Calculated properties

formula	case	method	result
hexafluorobutadiene adsorbed on bare Ir(111)	coverage 0.98 per nm², intact	r2SCAN+rVV10	min. d(C–Ir), adsorbate C to surface Ir 2.07 Å; largest change in C–C bond distance upon adsorption 0.197 Å; maximum change in C–F bond length upon adsorption 0.085 Å
CH2CNCH adsorbed on the Al/Ir termination of IrAl(110)	-	rev-vdW-DF2	minimum bond length from adsorbed-species carbon to surface iridium 2.05 Å; minimum bond length from adsorbed-species carbon to surface aluminum 2.33 Å; d(C–H) in the adsorbate 1.10 Å; d_max(C-N) within the adsorbate 1.33 Å; C–C bond distance in the adsorbate 1.49 Å